First-principles data

LDA (VWN) run on CdI2-type FeBr2, nanosheet, 1 layer finished: N(E) within ~0.2 eV of E_F = 1.011 states/eV per atom, electron spin polarization in an energy window around E_F = -100 %, maximum local spin moment = 3.453 μB
GGA-PBEsol run on GeSi3 [No. 63] finished: cell volume per atom = 21 Å³ per atom
GGA-PBE run on (11-20) NaKCl2 surface [No. 166], 8.5 Å film finished: conduction band minimum below the vacuum level = 1.7 eV
r²SCAN run on D022 VAl3 [I4/mmm], (100) surface, 7.5 Å film finished: magnetization M = 0.2 μB/atom
GGA-PBEsol run on In2Ga4ScAlO12 [P1] finished: formation enthalpy = -2.1 eV per atom
GGA-PBEsol run on (110) Heusler MnCo2Si surface [No. 225], 7.9 Å film finished: surface energy σ = 2.5 J/m²
GGA-PBEsol run on (110) Fe2CoAu surface [No. 47], 4.3 Å film finished: surface energy σ = 1.8 J/m²
HSE06@PBE run on (110) c-BN surface, 5.1 Å film finished: ionization energy = 7.4 eV
GGA-PBE run on Ni2P [No. 189] finished: N(E) within ~0.4 eV of E_F = 0.558 states/eV per atom
GGA-PBEsol run on MgCdZn2S4 [Cm], (010) surface, 5.9 Å film finished: conduction band minimum below the vacuum level = 3.6 eV
PBE0@PBE run on antifluorite Li2Se [Fm-3m], (111) surface, 3.4 Å film finished: conduction band minimum below the vacuum level = 1.1 eV
GGA-PBE run on (100) ferroelectric orthorhombic ZrO2 surface, 8.0 Å film finished: surface energy σ = 1.1 J/m² [experimental value: ZrO2 (monoclinic, P21/c): mean surface energy 2.9 J/m² (surface enthalpy, hydrated surface, averaged over facets, calorimetry on nanoparticles)]
PBE+D3(BJ) run on romarchite (SnO) finished: a-axis lattice constant = 3.838 Å, unit cell dimension c = 4.747 Å, density = 6.397 g/cm3, mean nearest-neighbor separation = 2.243 Å, average interlayer spacing = 4.747 Å [experimental value: a = 3.79, c = 4.83 Å (romarchite), density 6.53 g/cm³ (specific gravity)]
GGA-PBE run on (001) rutile-type PdF2 surface [No. 136], 3.5 Å film (remark: doubtful) finished: vacuum work function = 5.6 eV
LDA run on (10-10) 2H-ZnS surface, 6.5 Å film finished: theoretical direct gap E_g,dir = 2.346 eV [experimental value: bulk ZnS (2H, P63mc): band gap 3.91 eV (2 K, gap at Gamma)]
GGA-PBE run on CdZnCl4, nanosheet finished: ionization energy = 7.9 eV